Calculated properties

[DFT (LDA)] Hg₆ZnSe₃Te₄ (Cm), neutral Se self-interstitial (Seᵢ), 42-atom supercell, elemental reference states (remark: doubtful: it includes the strain energy of another functional's geometry): formation energy = 1.0 eV
[r2SCAN+rVV10] Ca₂Pt₄AuSn₃ (P4̄m2), neutral Ca-on-Sn antisite (CaSn) (5-fold site), 30-atom supercell, elemental reference states: formation energy = 0.7 eV
[DFT-r2SCAN] TiS₂ (titanium disulfide) (I4/m), neutral S vacancy (VS) (site 2 of 2), S-rich case, periodic cell with 36 atoms: formation energy = 2.0 eV
[PBEsol+D3(BJ)] Mg₂Zn₂S₃Te (P3m1), neutral Zn self-interstitial (Znᵢ), 32-atom supercell, elemental reference states: formation energy = 2.1 eV
[DFT-HSE06] Mg14NbBi (P-6m2), neutral Mg vacancy (next to 12 Mg), 48-atom cell, from the pure elements (remark: doubtful: it includes the strain energy of another functional's geometry): formation energy = 0.5 eV
[DFT-r2SCAN] LiTaCoAl (F4̄3m), neutral Al vacancy (VAl), 32-atom supercell, elemental reference states: formation energy = 4.9 eV
[DFT-r2SCAN] Mg₆SiO₈ (Fm3̄m), neutral O vacancy (VO) (6-fold site), 60-atom supercell, elemental reference states: formation energy = 7.5 eV
[WC] Na₄TiO₄ (sodium orthotitanate) (P1̄), neutral O vacancy (VO) (site 3 of 4), 36-atom supercell, elemental reference states (remark: doubtful: it includes the strain energy of another functional's geometry): formation energy = 6.0 eV